Simulation summary

monoclinic Mg2Y2Cu2As3P in Cm, no. 8
functional: MACE-MPA-0 (machine-learned potential)
E_f: -0.8 eV per atom

tetragonal In2Al2PAs3 in P-4m2, no. 115
functional: PET-OMAD-S (machine-learned potential)
E_f: -0.3 eV per atom

MgCu2GeSeTe3 in Cm
functional: r2SCAN meta-GGA
E_f: -0.4 eV per atom

trigonal Cu2Au7 in P-31m, no. 162
functional: DFT (PBEsol)
E_f: 0.0 eV per atom

tetragonal CdIn2SnAs4 in I-42m, no. 121
functional: DFT (PBEsol)
E_f: -0.1 eV per atom

triclinic MgGa2S3Te in P1, no. 1
functional: DFT-LDA
E_f: -0.8 eV per atom

tetragonal Zn5InTe in P4/mmm, no. 123
functional: MACE-MPA-0 (machine-learned potential)
E_f: 0.1 eV per atom

orthorhombic Hf3InN in Pmmm, no. 47
functional: HSE06 hybrid DFT
remark: doubtful: it includes the strain energy of another functional's geometry
E_f: -0.8 eV per atom

trigonal Mo2S2SeTe in P3m1, no. 156
functional: rMS-RPBEl
remark: doubtful: it includes the strain energy of another functional's geometry
E_f: -0.3 eV per atom

rhombohedral Li2CaPbBr6 in R3, no. 146
functional: DFT-LDA
remark: doubtful: it includes the strain energy of another functional's geometry
E_f: -1.7 eV per atom

orthorhombic Li2CdGeSe2Te2 in Fmm2, no. 42
functional: HSE06 hybrid DFT
remark: doubtful: it includes the strain energy of another functional's geometry
E_f: -0.7 eV per atom

trigonal SrMgNI in P-3m1, no. 164
functional: MS2
remark: doubtful: it includes the strain energy of another functional's geometry
E_f: -0.9 eV per atom